HISS run on bixbyite In2O3 in Ia-3, indium vacancy adjacent to indium-site titanium, on the In site with 6 O neighbours at a mean 2.18 Å and the In site with 6 O neighbours at a mean 2.19 Å, net spin 1 μB at charge +1 and 0 μB at charge 0 (remark: one charge is never the lowest (negative U); such values missed their lab check) finished: lattice relaxation energy in charge state +1, starting from the relaxed structure of charge state 0 = 1.60 eV, Huang-Rhys parameter for charge state +1, from the relaxed geometry of charge state 0 = 45, effective harmonic phonon energy of the q = +1 potential energy curve in the +1/0 configuration coordinate diagram = 33 meV, lattice relaxation energy in charge state 0, starting from the relaxed structure of charge state +1 = 1.60 eV, Huang-Rhys parameter for charge state 0, from the relaxed geometry of charge state +1 = 47, effective harmonic phonon energy of the q = 0 potential energy curve in the +1/0 configuration coordinate diagram = 31 meV
HSE06+D3(BJ) run on O dangling bond (backed by one Al) with added H near the interface of amorphous Al2O3 on monolayer WSe2, 1.0 Å into the amorphous Al2O3 from interface 2 (remark: one site in one model; a lower structure may be missing; not checked against measurements) finished: energy released on binding a free H atom, with the defect in charge state 0 both before and after = 5.29 eV
PBEsol run on layered hexagonal AlN alloyed with Ca and Ti (8.33% and 8.33% of the cation sublattice, respectively), flat layers imposed, clamped to the wurtzite phase's (0001) plane at +1% biaxial strain, one quasi-random Al40Ca4Ti4N48 cell (remark: not checked against measurements) finished: unit-cell parameter a = 3.219 Å, c = 4.413 Å
ωB97M-V/C-PCM//B3LYP-D4 run on Si-O bond breaking by H2F3⁻(aq) in SiO2 modeled as a Si(OSiH3)2(OH)-OH cluster, 3 further explicit waters, etchant at 1 mol/L, associative path (remark: this method missed its lab check) finished: G(reactant complex) − G(separated reactants) at 25 °C = 16.2 kJ/mol, activation free energy ΔG‡ from the isolated reactants to TS1 at 25 °C (H transfer with formation of the Si-F bond) = 49.1 kJ/mol, ΔG_IM relative to the sum of the isolated reactants (adduct intermediate, T = 25 °C) = 27.3 kJ/mol, ΔG of TS2 vs. separated reactants (Si–O cleavage, 25 °C) = 32.8 kJ/mol, Gibbs free energy of the product complex relative to the separated reactants at 25 °C = 15.2 kJ/mol
DD-r2SCAN run on tetragonal rutile SnO2, oxygen-site nitrogen, net spin 0 μB at charge +5 and 1 μB at charge +4 (remark: it has rearranged away from the named sites; the same atoms are lower as another defect; an unsure charge correction; such values missed their lab check) finished: vertical transition energy for radiative electron capture, initial charge state +5 = 1.63 eV, vertical absorption energy for exciting a valence band electron to the defect at charge +5 = 2.36 eV
PBEsol on HSE06 geometries run on wurtzite AlN, aluminum-site silicon adjacent to nitrogen-site carbon, charge +1, spin 1/2, about Cs symmetry, nucleus: Al with 4 N at 1.88 to 1.93 Å, 4.81 Å from the atom with the most spin (remark: the isotropic part lacks core polarization) finished: isotropic ²⁷Al HFCC = 2.65 MHz, axial part b of the aluminum-27 hyperfine interaction (A∥ = A_iso + 2b) = 1.83 MHz
RPBE//rev-vdW-DF2 run on bond scission in HCOOH* to give HCO* and OH* on Ru(0001) with a pre-existing C2H5 adlayer of density 4.9 nm⁻², 1.02 nm² cell (remark: the layer has a lower arrangement that the search missed; the search may have missed a lower arrangement of the layer) finished: activation barrier for the back reaction starting from separately adsorbed products = 0.71 eV, ΔE_TS relative to the clean surface (gas-phase reference for both) = 0.66 eV
PBEsol with a finer k-mesh on r2SCAN+rVV10 geometries run on shorted capacitor of tetragonal (P42/nmc) ZrO2 (100) between RuAl(110) electrodes, 8 cation planes thick, clamped to the polar phase's lattice, pseudocubic indices, fourfold axis in the plane along the polar phase's long axis, CsCl-type RuAl strained to fit the film, abrupt single-domain model (remark: the same calculation in HSE06 missed its lab check) finished: Φ_Bn averaged over both interfaces = 0.92 eV, p-type SBH (average of both contacts) = 3.12 eV
r2SCAN run on amorphous In-Zn oxide (In:Zn = 1:1), Zn atom (bonded to 4 O; 3.99 Å from the defect) at an O vacancy (charge +2; the missing O was bonded to 2 In and 2 Zn; nearest metals In at 2.2 Å, Zn at 2.3 Å, Zn at 2.5 Å, In at 2.7 Å and Zn at 2.9 Å) (remark: such values missed their lab check; a learned potential made the glass; includes a lasting rearrangement of the glass) finished: ⁶⁷Zn quadrupolar coupling constant C_Q = 16.7 MHz, quadrupole asymmetry parameter η = 0.73
ωB97X-D3(BJ) run on gas-phase silylation Rh(acac)(COD) + SiHCl3 → Rh(SiCl3)(COD) + Hacac, Hacac: acetylacetone (enol), acac: acetylacetonate, cod: 1,5-cyclooctadiene finished: S(TS) − ΣS(isolated starting reactants) at 298 K and 1 bar for step 2 of 2 on the singlet path = -163.6 J/(mol K), ΔZPE‡ relative to separated reactants (singlet path, step 2 of 2) = -4.3 kJ/mol
r2SCAN run on N dangling bond (backed by two Si) with S in place of the N near the interface of Si3N4 on the polar faces of GaN, 2.5 Å into the amorphous Si3N4 from interface 2, the N face, (000-1), of GaN against Si3N4 (remark: one site in one model; one charge is only metastable; the same calculation in HSE06 missed its lab check) finished: trap energy E_T − E_V for the 0/-1 transition, with respect to the GaN valence band = 3.70 eV, trap energy E_T − E_V for the 0/-2 transition, with respect to the GaN valence band = 3.67 eV, trap energy E_T − E_V for the -1/-2 transition, with respect to the GaN valence band = 3.63 eV
rev-vdW-DF2 run on substitutional Zn replacing one Si atom in the outermost plane of the Si-terminated C49-TiSi2(021) surface, axes a < c < b (remark: the real surface would probably be partly covered by its own adatoms; metastable, as the impurity lies lower away from the site) finished: Zn z-coordinate relative to the top atoms of the clean slab (positive towards vacuum) = 0.39 Å, off-center displacement of Zn = 0.43 Å, minimum Zn–Si interatomic distance = 2.59 Å, minimum Zn–Ti interatomic distance = 2.75 Å, Bader charge on Zn = -0.15 e, largest shift in a host atom's position = 0.13 Å
PBEsol on HSE06 geometries run on diamond cubic Si, calcium at an interstitial site, charge 0, spin 1, about C3v symmetry, nucleus: Si with 4 Si at 2.34 to 2.49 Å and 1 Ca at 2.82 Å, 2.82 Å from the atom with the most spin, mean of 3 alike (remark: probably depends on the cell's size) finished: site spin magnetisation (Voronoi-cell integration) = 0.044 electrons
ωB97M-V//ωB97X-D3(BJ) run on gas-phase addition Ta((CH3)3CN)(N(CH3)2)3 + HCl → Ta((CH3)3CNH)(N(CH3)2)3Cl (remark: not checked against measurements) finished: enthalpy change from reactants to products at 298 K = -149.4 kJ/mol, ΔG_r at 1 bar and 100 °C = -92.8 kJ/mol, ΔG_r at 1 bar and 200 °C = -78.0 kJ/mol, ΔG_r at 1 bar and 300 °C = -63.3 kJ/mol, ΔG_r at 1 bar and 400 °C = -48.7 kJ/mol
RPBE + harmonic transition-state theory on rescaled r2SCAN geometries and vibrations run on Pd2Si in P-62m, Cl_i diffusion, on the way Cl takes a site of Pd and pushes that atom out, in the fastest direction, nearly isotropic, under 1 bar of Cl2, as if the solution stayed dilute and no compound formed (remark: not checked against measurements; the whole cell distorts at a saddle, so it may depend much on the cell's size; the small cell strains the saddle, raising its energy; the barrier within one plane is at rougher settings; one hop wasn't confirmed by a DFT saddle, so a barrier may be higher; a lower path may have been missed) finished: log10 permeability in atoms/(m·s) at 100 °C = -40.7, log10 permeability in atoms/(m·s) at 400 °C = -14.7, log10 permeability in atoms/(m·s) at 800 °C = -2.3
PBEsol run on diffusion of the pair of substitutional S and a vacancy on Si sites along the Σ5 (310)[001] symmetric tilt grain boundary in fluorite CoSi2 (remark: not checked against measurements) finished: defect formation energy at the boundary minus that of the same defect in bulk CoSi2 = -2.30 eV
r2SCAN+rVV10 on rescaled rev-vdW-DF2 geometries run on one gallium atom incorporated on the silicon sublattice of ScSi at 2.1 Å below the scandium-terminated (010) face, axes c < a < b (remark: the same calculation in rev-vdW-DF2 missed its lab check on pure metals; run without spin, though it may be magnetic) finished: E_subst for Ga replacing Si, with μ(Ga) = E(GaH3, gas) − (3/2)E(H2, gas) and μ(Si) = E(solid Si) per atom = -1.33 eV, segregation energy E_seg with respect to the same type of site at a depth of 5.4 Å (negative if this site is favoured) = -0.10 eV
RPBE//rev-vdW-DF2 run on elementary step SiI2* → SiI* + I* on the Si-terminated (10-12) surface of TaSi2 at a preadsorbed Si coverage of 15.7 nm⁻², 1.53 nm² cell (remark: the barrier may be too high, as the path starts above the reactants' lowest state; counts from the reactant's rearranged layer; the top may be too high, as its layer is in a higher form than the reactant's; the layer is metastable) finished: TS energy vs. gas-phase reactant = -1.08 eV
transition-state theory on r2SCAN+rVV10 run on ZrSiO4 in the amorphous state, reaction Zr-O + NH3 → Zr-NH2 + H-O of one molecule with one Zr-O bond, at one 1.93 Å bond picked for a low transition state and for a low product, with the attacked Zr bonded to 7 O, and the leaving O to 2 Zr at an angle of 116° to the bond (remark: not checked against measurements; a learned potential made the glass; other bonds change too; the attacked bond doesn't fully break; no tunnelling or back reaction) finished: log10 of the frequency factor in s⁻¹ at 25 °C, zero-point term included = 15.1, log10 of the frequency factor in s⁻¹ at 400 °C, zero-point term included = 13.8, log10 of the frequency factor in s⁻¹ at 900 °C, zero-point term included = 13.4
PBEsol on r2SCAN geometries run on ZrC in Fm-3m, silver diffusion via vacancies, on Zr's site, paired with a vacancy of Zr, rich limits set by the pure elements or spontaneous vacancies, ignoring other compounds (remark: the same calculation in r2SCAN missed its lab check; a lower resting form isn't counted; an upper bound; a lower path may be missing; diffusion in real samples may be far faster) finished: activation energy of diffusion with equilibrium vacancies, Zr-rich = 8.55 eV, activation energy of diffusion with equilibrium vacancies, C-rich = 7.59 eV
transition-state theory with Eckart tunneling on ωB97M-V//ωB97X-D3(BJ) run on gas-phase ligand exchange Ti(N(CH3)2)4 + Al(CH3)2Cl → Ti(N(CH3)2)3Cl + Al(N(CH3)2)(CH3)2 (remark: not checked against measurements; a lower saddle may exist; overstated, as the saddle lies below the reactants) finished: common logarithm of the high-pressure limiting rate coefficient in cm³ molecule⁻¹ s⁻¹ at 100 °C = -9.6, common logarithm of the high-pressure limiting rate coefficient in cm³ molecule⁻¹ s⁻¹ at 200 °C = -9.7, common logarithm of the high-pressure limiting rate coefficient in cm³ molecule⁻¹ s⁻¹ at 300 °C = -10.4, common logarithm of the high-pressure limiting rate coefficient in cm³ molecule⁻¹ s⁻¹ at 400 °C = -11.2
PBEsol ΔSCF on r2SCAN+rVV10 geometries run on clean Co(0001) surface, C atom (bonded to H, 2 C and Mo, and to Co of the surface) of intact adsorbed Mo(C6H6)2, coverage 1.19 per nm² (remark: its lab check passed, but had no case like this; partly dissociated, with a bond stretched by over 18%) finished: E_B(C 1s) (E_F = 0, calibrated to one experimental line) = 284.31 eV
r2SCAN+rVV10 run on polar o-phase (Pca21) ZrO2 (011) film with 8 layers of metal ions and vacuum on both sides, polar axis c, with 1 × (O replaced by 2 F) on each face per 38 Å² cell, faces named by its polarization as cut (remark: not checked against measurements; the film left that phase as it relaxed, and what it became depends on the search; the bare film is only metastable) finished: oxygen-to-fluorine substitution energy of the bare film per O replaced by 2 F (reactant HF, byproduct H2O, negative if favorable) = -3.137 eV
CCSD(T) with measured sublimation enthalpies run on reaction Ir(CH2CHCH2)3(g) → Ir(s) + 2 CH2CCH2(g) + 3/2 C2H2(g) + 2 H2(g) finished: heat of reaction at 298 K (ΔH) = 5.16 eV